DFT results

Q: What does PBEsol+D3 give for Ba2RbSbO (P4/mmm, no. 123) (remark: doubtful: it includes the strain energy of another functional's geometry)?
A: The ΔH_f is -1.65 eV/atom.

Task: estimate the r2SCAN+D3(BJ) result for MoMgSrCaO6 (F-43m, no. 216).
Answer: ΔH_f -2.89 eV/atom

Q: What does AM05 give for the barium tin oxide BaSn2O3 (C2/c, no. 15)?
A: The ΔH_f is -1.82 eV/atom.

Task: estimate the PET-OMat-S (machine-learned potential) result for Pt2CuGa2 (P-3m1).
Answer: ΔH_f -0.46 eV/atom

Q: What does DFT (PBEsol) give for the francium titanium chloride Fr2TiCl6 (Fm-3m, no. 225)?
A: The ΔH_f is -1.90 eV/atom.

Task: estimate the BEEF-vdW result for the gallium carbide Ga3C (R-3m, no. 166).
Answer: ΔH_f 0.47 eV/atom

Q: What does r2SCAN+D3(BJ)+SOC give for TaPt2S3Te3 (Cm) (remark: doubtful: it includes the strain energy of another functional's geometry)?
A: The ΔH_f is -0.51 eV/atom.

Task: estimate the PET-MAD-S 1.6+D3(BJ) (machine-learned potential) result for C2Br4S2 (P21/c, no. 14) (remark: doubtful: it relaxed to a cell whose proportions differ from the given one's by over 8%).
Answer: ΔH_f 0.11 eV/atom

Q: What does rev-vdW-DF2 give for the Sc-Ni-Al compound ScNi2Al (P63/mmc, no. 194)?
A: The ΔH_f is -0.62 eV/atom.

Q: What does DFT (PBEsol) give for the molybdenum iron scandium nitride MoFe2ScN (P4/mmm, no. 123) (remark: not the ground state)?
A: The ΔH_f is -0.27 eV/atom.

Q: What does PET-OMAD-S (machine-learned potential) give for the lanthanum silver cadmium arsenide LaAgCdAs2 (P3m1, no. 156)?
A: The ΔH_f is -0.69 eV/atom.

Q: What does r2SCAN meta-GGA give for antiperovskite InTi3N?
A: The ΔH_f is -0.98 eV/atom.

Q: What does DFT (PBEsol) give for ordered Cs0.5Rb0.5Li2As (Pmm2, no. 25)?
A: The ΔH_f is -0.57 eV/atom.

Q: What does PET-MAD-S 1.6 (machine-learned potential) give for the Ag-Zn compound AgZn4 (C2/m, no. 12)?
A: The ΔH_f is -0.01 eV/atom.

Q: What does DFT (PBEsol) give for the copper zirconium antimonide CuZr2Sb3 (P-4m2, no. 115)?
A: The ΔH_f is -0.52 eV/atom.

Q: What does PET-OMat-S (machine-learned potential) give for the copper silicide Cu3Si4 (I4/mmm, no. 139)?
A: The ΔH_f is 0.28 eV/atom.

Task: estimate the r2SCAN+D3(BJ) result for the calcium aluminum fluoride Ca2AlF8 (C2/m, no. 12).
Answer: ΔH_f -3.67 eV/atom

Q: What does r2SCAN meta-GGA give for ordered CdS0.5Se0.5 (I-42d, no. 122)?
A: The ΔH_f is -0.79 eV/atom.

Task: estimate the r2SCAN meta-GGA result for YIn2GaN4 (P-42m).
Answer: ΔH_f -0.55 eV/atom

Task: estimate the vdW-DF3-opt1 result for the Y-Sc-Cu-Ag compound YScCuAg (F-43m, no. 216).
Answer: ΔH_f -0.28 eV/atom

Q: What does DFT (PBEsol) give for In3Ga2B2N7 (R3m) (remark: doubtful: two programs disagree under PBEsol)?
A: The ΔH_f is -0.06 eV/atom.

Task: estimate the r2SCAN meta-GGA result for the Nb-Pd-Pt compound Nb6PdPt (Pm-3, no. 200).
Answer: ΔH_f -0.32 eV/atom

Task: estimate the PET-MAD-S 1.6 (machine-learned potential) result for ordered CdS0.2Se0.4Te0.4 (R3m, no. 160).
Answer: ΔH_f -0.55 eV/atom

Task: estimate the SevenNet-0 (machine-learned potential) result for ordered Hg0.25Cd0.75Se0.25Te0.75 (R3m, no. 160).
Answer: ΔH_f -0.42 eV/atom